Computed values

Compound & System & Theory & Remark & Result \\
\hline
isolated neutral Ca–Nb diatomic system & lowest electronic state found, relative to the separated-atom limit & scalar-relativistic CCSD(T) & not checked against measurements & interaction potential at an internuclear distance of 0.9 Å 196.8 eV; interaction potential at an internuclear distance of 1 Å 126.5 eV; interaction potential at an internuclear distance of 1.1 Å 82.80 eV; interaction potential at an internuclear distance of 1.2 Å 54.77 eV; interaction potential at an internuclear distance of 1.3 Å 36.40 eV; interaction potential at an internuclear distance of 1.4 Å 24.01 eV \\
isolated neutral Ca–W diatomic system & lowest electronic state found, relative to the separated-atom limit & scalar-relativistic r²SCAN & not checked against measurements; lacks spin-orbit coupling, which matters here & interaction potential at an internuclear distance of 1 Å 139.8 eV; interaction potential at an internuclear distance of 1.1 Å 89.03 eV; interaction potential at an internuclear distance of 1.2 Å 57.79 eV; interaction potential at an internuclear distance of 1.3 Å 37.39 eV; interaction potential at an internuclear distance of 1.4 Å 23.70 eV; interaction potential at an internuclear distance of 1.5 Å 14.76 eV \\
isolated neutral Li–Ca diatomic system & lowest electronic state found, relative to the separated-atom limit & scalar-relativistic ωB97M-V & not checked against measurements & interaction potential at an internuclear distance of 1.3 Å 9.022 eV; interaction potential at an internuclear distance of 1.4 Å 6.774 eV; interaction potential at an internuclear distance of 1.5 Å 5.274 eV; interaction potential at an internuclear distance of 1.6 Å 4.236 eV; interaction potential at an internuclear distance of 1.8 Å 2.892 eV; interaction potential at an internuclear distance of 2 Å 2.006 eV \\
isolated neutral F–Ar diatomic system & lowest electronic state found, relative to the separated-atom limit & scalar-relativistic Hartree-Fock & not checked against measurements & interaction potential at an internuclear distance of 1.4 Å 7.855 eV; interaction potential at an internuclear distance of 1.5 Å 5.786 eV; interaction potential at an internuclear distance of 1.6 Å 4.247 eV; interaction potential at an internuclear distance of 1.8 Å 2.224 eV; interaction potential at an internuclear distance of 2 Å 1.108 eV; interaction potential at an internuclear distance of 2.2 Å 0.533 eV \\
an isolated pair of neutral F and Ba atoms & lowest electronic state found, relative to the separate atoms & scalar-relativistic ωB97M-V & not checked against measurements & interaction potential at an internuclear distance of 0.2 Å 8943.3 eV; interaction potential at an internuclear distance of 0.25 Å 5502.9 eV; interaction potential at an internuclear distance of 0.3 Å 3645.0 eV; interaction potential at an internuclear distance of 0.35 Å 2540.0 eV; interaction potential at an internuclear distance of 0.4 Å 1806.2 eV; interaction potential at an internuclear distance of 0.45 Å 1303.5 eV \\
isolated neutral Ru–I diatomic system & lowest electronic state found, relative to the separated-atom limit & scalar-relativistic Hartree-Fock & not checked against measurements & interaction potential at an internuclear distance of 0.8 Å 663.5 eV; interaction potential at an internuclear distance of 0.9 Å 422.0 eV; interaction potential at an internuclear distance of 1 Å 275.1 eV; interaction potential at an internuclear distance of 1.1 Å 181.6 eV; interaction potential at an internuclear distance of 1.2 Å 120.6 eV; interaction potential at an internuclear distance of 1.3 Å 79.92 eV \\
an isolated pair of neutral Pd and Hg atoms & lowest electronic state found, relative to the separate atoms & scalar-relativistic LDA & not checked against measurements & interaction potential at an internuclear distance of 0.9 Å 463.6 eV; interaction potential at an internuclear distance of 1 Å 293.7 eV; interaction potential at an internuclear distance of 1.1 Å 189.7 eV; interaction potential at an internuclear distance of 1.2 Å 123.6 eV; interaction potential at an internuclear distance of 1.3 Å 80.02 eV; interaction potential at an internuclear distance of 1.4 Å 51.65 eV \\
an isolated pair of neutral Al and Au atoms & lowest electronic state found, relative to the separate atoms & scalar-relativistic r²SCAN & not checked against measurements & interaction potential at an internuclear distance of 0.25 Å 9633.0 eV; interaction potential at an internuclear distance of 0.3 Å 6171.7 eV; interaction potential at an internuclear distance of 0.35 Å 4156.2 eV; interaction potential at an internuclear distance of 0.4 Å 2901.1 eV; interaction potential at an internuclear distance of 0.45 Å 2069.3 eV; interaction potential at an internuclear distance of 0.5 Å 1500.9 eV \\
isolated neutral P–Tl diatomic system & lowest electronic state found, relative to the separated-atom limit & scalar-relativistic PBE0 & not checked against measurements & interaction potential at an internuclear distance of 0.25 Å 11215.9 eV; interaction potential at an internuclear distance of 0.3 Å 7197.3 eV; interaction potential at an internuclear distance of 0.35 Å 4858.0 eV; interaction potential at an internuclear distance of 0.4 Å 3388.3 eV; interaction potential at an internuclear distance of 0.45 Å 2413.0 eV; interaction potential at an internuclear distance of 0.5 Å 1755.5 eV \\
isolated neutral Kr–Hf diatomic system & lowest electronic state found, relative to the separated-atom limit & scalar-relativistic ωB97M-V & not checked against measurements & interaction potential at an internuclear distance of 0.35 Å 8853.6 eV; interaction potential at an internuclear distance of 0.4 Å 6039.0 eV; interaction potential at an internuclear distance of 0.45 Å 4258.4 eV; interaction potential at an internuclear distance of 0.5 Å 3062.7 eV; interaction potential at an internuclear distance of 0.6 Å 1606.6 eV; interaction potential at an internuclear distance of 0.7 Å 898.9 eV \\
an isolated pair of neutral Li and Tc atoms & lowest electronic state found, relative to the separate atoms & scalar-relativistic MP2 & not checked against measurements & interaction potential at an internuclear distance of 0.8 Å 63.49 eV; interaction potential at an internuclear distance of 0.9 Å 39.48 eV; interaction potential at an internuclear distance of 1 Å 24.54 eV; interaction potential at an internuclear distance of 1.1 Å 15.38 eV; interaction potential at an internuclear distance of 1.2 Å 9.887 eV; interaction potential at an internuclear distance of 1.3 Å 6.650 eV \\
isolated neutral N–Os diatomic system & lowest electronic state found, relative to the separated-atom limit & scalar-relativistic MP2 & not checked against measurements & interaction potential at an internuclear distance of 0.6 Å 434.5 eV; interaction potential at an internuclear distance of 0.7 Å 239.6 eV \\
isolated neutral P–Au diatomic system & lowest electronic state found, relative to the separated-atom limit & scalar-relativistic PBE0 & not checked against measurements & interaction potential at an internuclear distance of 0.6 Å 935.2 eV; interaction potential at an internuclear distance of 0.7 Å 556.6 eV; interaction potential at an internuclear distance of 0.8 Å 343.1 eV; interaction potential at an internuclear distance of 0.9 Å 211.2 eV; interaction potential at an internuclear distance of 1 Å 130.2 eV; interaction potential at an internuclear distance of 1.1 Å 80.40 eV \\
isolated neutral Lu–Pt diatomic system & lowest electronic state found, relative to the separated-atom limit & scalar-relativistic CCSD(T) & not checked against measurements & interaction potential at an internuclear distance of 0.9 Å 465.0 eV; interaction potential at an internuclear distance of 1 Å 276.4 eV \\
isolated neutral Mg–Fe diatomic system & lowest electronic state found, relative to the separated-atom limit & scalar-relativistic r²SCAN & not checked against measurements & interaction potential at an internuclear distance of 1.6 Å 4.696 eV; interaction potential at an internuclear distance of 1.8 Å 1.820 eV; interaction potential at an internuclear distance of 2 Å 0.345 eV; interaction potential at an internuclear distance of 2.2 Å -0.345 eV; interaction potential at an internuclear distance of 2.4 Å -0.589 eV \\
isolated neutral Sb–Ba diatomic system & lowest electronic state found, relative to the separated-atom limit & scalar-relativistic CCSD(T) & not checked against measurements & interaction potential at an internuclear distance of 1.6 Å 37.58 eV; interaction potential at an internuclear distance of 1.8 Å 18.29 eV; interaction potential at an internuclear distance of 2 Å 8.690 eV; interaction potential at an internuclear distance of 2.2 Å 3.484 eV; interaction potential at an internuclear distance of 2.4 Å 0.861 eV; interaction potential at an internuclear distance of 2.6 Å -0.339 eV \\